Computed values

* substitutional Fe at the In site with added H near the interface between amorphous Al$_2$O$_3$ and bixbyite In$_2$O$_3$(001), 3.7 Å past interface 1 into the bixbyite In$_2$O$_3$: DFT-HSE06 (remark: one site in one model; one charge is only metastable; this method missed its lab check) E(+1/0) − E$_V$ in bixbyite In$_2$O$_3$ 2.76 eV